Computed values

Task: estimate the EAM (force field) result for FePdCu₂ (space group I-4m2).
Answer: lowest optical-branch frequency at the BZ center (negative for an imaginary mode) 144.7 cm⁻¹

Q: What does MACE-MPA-0+D3(BJ) (machine-learned potential) give for SrSn₃Ti₄O₁₂ (space group Amm2)?
A: The lowest optical-branch frequency at the BZ center (negative for an imaginary mode) is 74.83 cm⁻¹.

Q: What does GGA-PBEsol give for Cs₂N₃Cl (space group P4/mbm)?
A: The lowest optical-branch frequency at the BZ center (negative for an imaginary mode) is 37.32 cm⁻¹, the ε_∞ (isotropic average) is 2.850, the zero-frequency electronic refractive index (directional average) is 1.688 and the birefringence n_∥ − n_⊥ relative to the optic axis is -0.102.

Q: What does PET-OMat-S (machine-learned potential) give for Mg2Cu3Si (space group R-3m)?
A: The lowest optical-branch frequency at the BZ center (negative for an imaginary mode) is 91.62 cm⁻¹.